Calculated properties

Calculations on the initial uptake of bis(ethylcyclopentadienyl)ruthenium after the inhibitor ethanol (100 Pa; a layer with a one-molecule gap in each cell wherever it stays) on OH-terminated Cu₂O(100) (5.6 bridging groups per nm², a model for native Cu oxide) relative to methyl-terminated amorphous SiO₂ (2.8 Si-CH₃ and 1.4 OH per nm², a model for SiOCH) (under 10 Pa of precursor) with transition-state theory on r2SCAN+rVV10 (no better than guessing on published processes) (remark: this method missed its lab check on sticking probabilities; first steps on ideal surfaces, not a film's selectivity; one patch of a glass that a learned potential made; the limits are for a further step that takes 1 s or no time; the slab may have a lower form; this approach missed its lab check on selectivity; uptake on SiOCH is rough; uptake on oxidised Cu is rough) yield a lower limit of log10 of the uptake rate on oxidised Cu over that on SiOCH at 150 °C of 1.5 and an upper estimate of the log10 relative uptake rate, surface-oxidized Cu versus SiOCH, at 150 °C of 5.5.